crystal; symmetry; system; method; remark; result
RhNiCu4; P4/mmm; (110) face, 3.6 Å slab; LDA; doubtful; DOS near E_F (about ±0.2 eV) 1.089 states/eV per atom
CoAu5; P4/mmm; (110) face, 8.1 Å slab; GGA-PBEsol; -; "DOS near E_F (about ±0.2 eV) 0.764 states/eV per atom; highest spin magnetic moment among all atomic sites 1.959 μB"
Ni2Si; -; (100) thin film, approximately 8 Å thick; HSE; -; DOS near E_F (about ±0.2 eV) 0.183 states/eV per atom
damiaoite (PtIn2); -; (311) face, 7.7 Å slab; r²SCAN; -; DOS near E_F (about ±0.2 eV) 0.489 states/eV per atom
ScZrSnC; P63mc; (11-20) face, 8.3 Å slab; GGA-PBEsol; -; DOS near E_F (about ±0.2 eV) 0.651 states/eV per atom
ZrTiC; C2/m; (110) surface, 12.2 Å film; vdW-DF-cx; -; DOS near E_F (about ±0.2 eV) 0.800 states/eV per atom
ScAs; -; (001) thin film, ~14 Å thick, outermost Sc replaced by Y; HSE; -; DOS near E_F (about ±0.2 eV) 0.071 states/eV per atom
Sc4C2SbTe; P-6m2; (11-20) face, 5.2 Å slab; HSE; -; DOS near E_F (about ±0.2 eV) 0.265 states/eV per atom